First-principles data

According to HISS, C on Si's site near the interface of Al2O3 on 4H-SiC(0001) (4.2 Å into the 4H-SiC from interface 1, the Si face, (0001), of 4H-SiC against Al2O3, at a site bonded to 4 C) (remark: one site in one model; shallow levels aren't counted) has a stable net charge throughout the forbidden gap of the 4H polytype of SiC of 0.00 e.